First-principles data

When the gas-phase dissociative electron attachment e⁻ + NiCl2(NCMe) → NiCl(NCMe)⁻ (rearranged) + Cl (NCMe: acetonitrile) is calculated with B2GP-PLYP-D3(BJ)//ωB97X-D3(BJ) (remark: not checked against measurements; the double hybrid and the other functionals disagree), the thermodynamic threshold energy at 0 K is 0.78 eV. When the band of the O-H stretch of hydrogen-bonded OH bonded to two Al (one mode per cell) at the reacting site before the step O-H* + O-SiMe2(NMe2)* → (O)2SiMe2* + HNMe2 (earlier: SiMe2(NMe2)2 binds at O-H and loses NMe2 as HNMe2) on hydroxyl-covered (0001) face of alpha-Al2O3 with 15.3 bridged OH groups/nm² (cell area 1.4 nm²) is calculated with r2SCAN+rVV10 (remark: not checked against measurements), the IR intensity per cell with the field normal to the surface is 500 km/mol.